Calculated properties

Calculations on B2Co4Nb (Cmmm, no. 65) with r²SCAN yield a formation energy from the elements of -0.26 eV atom⁻¹.